First-principles data

an O vacancy near the interface of SiO2 on Si(001) (model 3), 2.0 Å into the amorphous SiO2 from interface 1, total charge 0, reaction: Si-Si + H2O → Si-OH + H-Si; DFT-r2SCAN (remark: one path at one site in one model; not checked against measurements); activation barrier in the forward direction 1.02 eV; backward barrier 2.20 eV; ΔE_rxn -1.18 eV